First-principles data

Calculations on monoclinic cesium bismuth oxide CsBiO2 [C2/c, no. 15] with r2SCAN yield an electron density of states mass of 1.7 m_e, an effective density of conduction states at 300 K of 5.4e+19 per cm³, a distance to the next conduction band of 0.70 eV, a hole mass of 2.9 m_e, a hole density of states mass of 4.2 m_e and an effective density of valence states at 300 K of 2.2e+20 per cm³.

With r2SCAN+U, we obtain for tetragonal Ni2O(SO4) [I41/amd, no. 141] an electron density of states mass of 21 m_e, an effective density of conduction states at 300 K of 2.4e+21 per cm³, a distance to the next conduction band of its spin of 0.00 eV, a hole mass of 5.2 m_e, a hole density of states mass of 6.1 m_e and an effective density of valence states at 300 K of 3.7e+20 per cm³.

With r2SCAN, we obtain for triclinic cesium gallium hydride CsGaH3 [P-1, no. 2] an electron density of states mass of 0.79 m_e, an effective density of conduction states at 300 K of 1.8e+19 per cm³, a distance to the next conduction band of 0.66 eV, a hole mass of 2.5 m_e, a hole density of states mass of 3.6 m_e and an effective density of valence states at 300 K of 1.7e+20 per cm³.

With r2SCAN, we obtain for orthorhombic potassium sodium gallium oxide K2NaGaO3 [Cmme, no. 67] an electron density of states mass of 0.39 m_e, an effective density of conduction states at 300 K of 6e+18 per cm³, a distance to the next conduction band of 2.42 eV, a hole mass of 4.7 m_e, a hole density of states mass of 4.9 m_e and an effective density of valence states at 300 K of 2.7e+20 per cm³.

With r2SCAN+U, we obtain for trigonal lead nickel molybdenum oxide PbNiMo2O8 [P-3m1, no. 164] an electron density of states mass of 3.3 m_e, an effective density of conduction states at 300 K of 1.5e+20 per cm³, a distance to the next conduction band of its spin of 0.00 eV, a distance to the conduction bottom of the other spin of 0.05 eV, a hole mass of 4.9 m_e and a hole density of states mass of 2.7 m_e.

With r2SCAN+rVV10, we obtain for monoclinic bismuth selenide Bi2Se3 [P21/m, no. 11] an electron density of states mass of 0.21 m_e, an effective density of conduction states at 300 K of 2.4e+18 per cm³, a distance to the next conduction band of 0.57 eV, a hole mass of 0.99 m_e, a hole density of states mass of 2.2 m_e and an effective density of valence states at 300 K of 8.3e+19 per cm³. In experiments on Bi2Se3 (R-3m), the hole mass is 0.125 m_e.

Calculations on monoclinic barium silver telluride Ba3Ag2Te4 [C2/m, no. 12] with r2SCAN+rVV10 yield an electron density of states mass of 0.71 m_e, an effective density of conduction states at 300 K of 1.5e+19 per cm³, a distance to the next conduction band of 0.36 eV, a hole mass of 0.74 m_e, a hole density of states mass of 1.4 m_e and an effective density of valence states at 300 K of 4.2e+19 per cm³.

With r2SCAN, we obtain for orthorhombic lanthanum palladium oxide La2PdO4 [Cmce, no. 64] an electron density of states mass of 4.6 m_e, an effective density of conduction states at 300 K of 2.5e+20 per cm³, a distance to the next conduction band of 2.87 eV, a hole mass of 2.2 m_e, a hole density of states mass of 15 m_e and an effective density of valence states at 300 K of 1.5e+21 per cm³.

Calculations on clinocervantite (SbO2) with r2SCAN yield an electron density of states mass of 1.6 m_e, an effective density of conduction states at 300 K of 5.2e+19 per cm³, a distance to the next conduction band of 1.18 eV, a hole mass of 1.9 m_e, a hole density of states mass of 3.7 m_e and an effective density of valence states at 300 K of 1.8e+20 per cm³.

Calculations on rhombohedral K2PbTeO6 [R3, no. 146] with r2SCAN yield an electron density of states mass of 0.54 m_e, an effective density of conduction states at 300 K of 9.9e+18 per cm³, a distance to the next conduction band of 2.85 eV, a hole mass of 19 m_e, a hole density of states mass of 30 m_e and an effective density of valence states at 300 K of 4.1e+21 per cm³.

Calculations on orthorhombic KPO3 [Pnma, no. 62] with r2SCAN yield an electron density of states mass of 0.54 m_e, an effective density of conduction states at 300 K of 1e+19 per cm³, a distance to the next conduction band of 0.85 eV, a hole mass of 4.9 m_e, a hole density of states mass of 9.3 m_e and an effective density of valence states at 300 K of 7.1e+20 per cm³.

With r2SCAN, we obtain for monoclinic EuAl3(BO3)4 [C2, no. 5] an electron density of states mass of 14 m_e, an effective density of conduction states at 300 K of 1.3e+21 per cm³, a distance to the conduction bottom of the other spin of 3.90 eV, a hole mass of 7.1 m_e, a hole density of states mass of 3.6 m_e and an effective density of valence states at 300 K of 1.7e+20 per cm³.